First-principles data

| Compound | Space group | System | Theory | Remark | Result |
|---|---|---|---|---|---|
| orthorhombic calcium ferrite | Cmcm | uniaxial strain ∥ [001]: -2% | GGA-PBEsol | - | volume per atom 10.0 Å3/atom |
| trigonal TaCoTi | P3m1 | - | MACE-MPA-0 (machine-learned potential) | - | lowest zone-center optical phonon frequency (negative if imaginary) 124.4 cm⁻¹ |
| hexagonal Li2PbSi | P63/mmc | at the lattice parameters of Mg2PbSi | r²SCAN | doubtful | D(E) averaged from about 0.2 eV below to about 0.2 eV above EF 0.366 states/eV per atom |
| KCuNbN2 | P-4m2 | - | GGA-PBE | - | D(E) averaged from about 0.2 eV below to about 0.2 eV above EF 0.528 states/eV per atom |
| monoclinic Sr2HfSnO6 | C2/m | at 1.5 GPa | GGA-PBE | doubtful | mh* (harmonic average over directions) 2.101 m_0 |
| orthorhombic ordered Cd0.25Hg0.25Mg0.5Se | Pmm2 | - | PBEsol+D3 | doubtful | mh* (harmonic average over directions) 0.242 m_0 |
| monoclinic Sc3CoBC3 | Cm | - | PET-OMat-S (machine-learned potential) | - | lowest zone-center optical phonon frequency (negative if imaginary) 199.2 cm⁻¹ |
| rock-salt VC | Fm-3m | +0.8% biaxial strain in the (001) plane | GFN1-xTB (tight binding) | - | strain-induced change in total energy 1.987 meV per atom; average in-plane normal stress (+ tensile, − compressive) 3.534 GPa |
| tetragonal Li6HgO4 | P42/nmc | - | MACE-MPA-0 (machine-learned potential) | doubtful: the cell is unstable against strain in DFT | B0 75 GPa |
| Hf3RuN2 | Cc | - | GGA-PBE | - | calculated band-gap energy 0.00 eV |
| tetragonal LiBiHf2O6 | I-42m | at 16 GPa | GGA-PBEsol | - | calculated band-gap energy 2.27 eV |
| orthorhombic Mn2Fe2N | Cmmm | uniaxial strain ∥ [001]: -2.25% | GGA-PBEsol | - | volume per atom 9.9 Å3/atom |